First-principles data

gas-phase reaction Al(CH2CHCH2)(CH3)2 → Al(CH2CHCH2)(CH3) + CH3 by ωB97M-V//PBE0-D3(BJ) (remark: not checked against measurements) → heat of reaction, ΔH, at 298 K 344.1 kJ/mol